reaction Ir(EtCp)(CO)2* → Ir(cyclo[C(CHCH3)CHCHCHCH])(CO)2* + H* on Ir(111) precovered with 5.6 NH per nm², lateral cell area: 1.61 nm² | r2SCAN+rVV10//rev-vdW-DF2 (remark: the same calculation in rev-vdW-DF2 missed its lab check on clean surfaces' barriers; the layer rearranges into a higher form than its reference, and a lower one may exist; an adsorbate's ring lies on the surface, and has nearly left its metal; the layer has a lower arrangement that the search missed; the search may have missed a lower arrangement of the layer) | forward activation barrier from the adsorbed reactant 0.74 eV
cadmium-doped GaAlAs₂ (P-4m2) with [Cd_Al] = 1.4×10²¹ cm⁻³ (12.5% of that sublattice), ordered alloy, periodic dopants in charge state q = 0, undoped lattice parameters from r2SCAN, w/o SOC | LAK on r2SCAN geometries (remark: the same calculation in HSE06 missed its lab check) | BM shift (undoped host, RBA, same hole density p) 0.330 eV | optical mass m_opt of the pristine host in the rigid-band approximation (RBA) at equivalent hole doping 0.526 mₑ | ħω_p (unscreened, undoped host in the RBA, equal hole density) 1.89 eV
monoclinic zirconia (P2₁/c, monoclinic), Hf_Zr-N_O associate, charge 0, spin 1/2, on the O site with 3 Zr at a mean 2.09 Å, about C1 symmetry, nucleus: N with 1 Hf at 2.11 Å and 2 Zr at 2.12 to 2.20 Å, part of the defect and with the most spin | hybrid DFT (HSE06) (remark: this charge is never the stable one) | ¹⁴N isotropic hyperfine coupling constant 15.9 MHz | ¹⁴N dipolar HFCC A_dip (A∥ = A_iso + 2A_dip) 36.0 MHz | ¹⁴N quadrupole coupling constant e²qQ/h 6.58 MHz | ηQ 0.06 | ∫(ρ↑ − ρ↓) dV over the atom's Voronoi cell 0.851 electrons | net s-electron spin within the atom's projector augmented-wave sphere 0.016 electrons
hydroxylated bixbyite In2O3(111), with 3.4 bridging OH per nm², etch step *In + *OH + HF(g) + HF(g) → *In-F + HF(g) + H2O(g) (HF turning OH into H2O, with a second HF as the proton's relay), 1.78 nm² cell | r2SCAN+rVV10 (remark: the saddle covers only a later part of the step; the saddle may be that of another motion) | In-F distance at the transition state (a bond that the reaction forms) 2.21 Å | F-H distance at the transition state (a bond that the reaction forms) 1.07 Å | O-H distance at the transition state (a bond that the reaction forms) 0.97 Å | transition-state F-H bond length, shorter of the two bonds broken 1.21 Å | F···H distance in the TS, longer of the two bonds that break 2.25 Å | transition-state O-In bond length, shorter of the two bonds broken 2.30 Å